Calculated properties

Crystal & System & Functional & Remark & Core-electron binding energy shift ΔCEBE of O 1s from the O mean in the defect-free film [eV] \\
\hline
am-InGaZnO$_{4}$ & O atom (neighbours Zn at 2.09 Å (which has 5 O), In at 2.14 Å (5 O), In at 2.15 Å (4 O), In at 2.15 Å (5 O); 2.48 Å from the defect) at an O vacancy holding two H (charge 0; as two H on metals; the missing O was bonded to 3 In and 1 Zn; nearest metals Zn at 1.9 Å, In at 2.2 Å, In at 2.2 Å, In at 2.3 Å and Zn at 3.0 Å) & HSE06 ΔSCF on r2SCAN geometries & not checked against measurements; a learned potential made the glass & 0.20 \\